compound	space group	case	theory	result
YPd6Cu6	C2/m	In substituting for Pd (site 3 of 3), 1 in 12	r2SCAN+SOC	mean density of states in a window of roughly ±0.4 eV centred on EF 0.346 states/eV per atom
tetragonal Ti2Pt9In	P4/mmm	neutral platinum monovacancy (V_Pt) (site 3 of 4), calculated in a cell of 24 atoms	v2-sregTM	mean density of states in a window of roughly ±0.4 eV centred on EF 0.452 states/eV per atom
monoclinic Ta2NbW4	Cm	neutral tungsten-on-tantalum antisite defect (W_Ta) (14-fold site), calculated in a cell of 28 atoms	r2SCAN+D3(BJ)	mean density of states in a window of roughly ±0.4 eV centred on EF 0.581 states/eV per atom
RhCo4	P-6m2	Fe substituting for Co (site 1 of 5), 4.17% Fe	r2SCAN-L	mean density of states in a window of roughly ±0.4 eV centred on EF 0.999 states/eV per atom; spin polarisation in the vicinity of the Fermi level -45.45 %; total spin magnetic moment of the cell 44.89 μB; maximum site-projected spin moment 2.650 μB
cubic NbIrNi4	F-43m	neutral nickel-on-iridium antisite defect (Ni_Ir), calculated in a cell of 24 atoms	PBEsol	mean density of states in a window of roughly ±0.4 eV centred on EF 1.092 states/eV per atom
monoclinic Cu2InS3	Cm	-	r2SCAN	mean density of states in a window of roughly ±0.4 eV centred on EF 0.499 states/eV per atom
monoclinic TaW4N5	Cm	tungsten-site antimony (Sb_W) (site 1 of 2), 1 in every 12 substituted	PBEsol	mean density of states in a window of roughly ±0.4 eV centred on EF 0.270 states/eV per atom
Au2InSn3	P-6m2	-	rMS-RPBEl	mean density of states in a window of roughly ±0.4 eV centred on EF 0.442 states/eV per atom
rhombohedral Zr3TaC2N2	R-3m	neutral nitrogen monovacancy (V_N), calculated in a cell of 32 atoms	PBEsol	mean density of states in a window of roughly ±0.4 eV centred on EF 0.292 states/eV per atom
tetragonal Rh2PdSb	I4/mmm	rhodium-site platinum (Pt_Rh), 1 in every 16 substituted	r2SCAN+rVV10	mean density of states in a window of roughly ±0.4 eV centred on EF 0.855 states/eV per atom
Hf2Ta2V3C7	R-3m	Zr substituting for Ta, 25% Zr	PBEsol	mean density of states in a window of roughly ±0.4 eV centred on EF 0.396 states/eV per atom
La2Rh4AgAs3	P-4m2	neutral Rh vacancy (site 2 of 3), 30-atom cell	r2SCAN	mean density of states in a window of roughly ±0.4 eV centred on EF 0.536 states/eV per atom
IrNi3Se8	-	neutral selenium monovacancy (V_Se) (next to 3 Ni) in a sheet, calculated in a cell of 36 atoms	MS-B86bl	mean density of states in a window of roughly ±0.4 eV centred on EF 0.476 states/eV per atom
monoclinic Sr2Ca2La4In7Sn	Cm	pair in the close arrangement	HSE06	mean density of states in a window of roughly ±0.4 eV centred on EF 0.522 states/eV per atom
tetragonal NdIrSi3	I4mm	-	PBEsol	mean density of states in a window of roughly ±0.4 eV centred on EF 1.291 states/eV per atom; spin polarisation in the vicinity of the Fermi level 77.55 %; maximum site-projected spin moment 3.163 μB
Ir3Ni5	Cmmm	neutral Ir vacancy (next to 2 Ir and 10 Ni), 32-atom cell	PBEsol	mean density of states in a window of roughly ±0.4 eV centred on EF 1.594 states/eV per atom